| Crystal | Symmetry | Case | Method | DOS near EF (about ±0.4 eV) [states/eV per atom] |
|---|---|---|---|---|
| BaOs4Sb12 | Im-3 | - | DFT-PBEsol | 0.723 |
| delta-CW | - | Mn atom occupying a W lattice site, 1 out of 18 | DFT-PBEsol | 0.158 |